First-principles data

With PBEsol on HSE06 geometries, we obtain for Mo on Ti's site in tetragonal SrTiO3 [I4/mcm] (charge -1, spin 3/2, about C4h symmetry) (remark: some of the distortion may be the host's own) an integrated spin density summed over all Mo sites of 1.37 electrons, an integrated spin density summed over all O sites of 0.42 electrons, an integrated spin density summed over all Sr sites of 0.05 electrons and an integrated spin density summed over all Ti sites of 1.16 electrons.